With r2SCAN meta-GGA, we obtain for AlCu in P6_3/mmc a Debye temperature (elastic) of 457.6 K.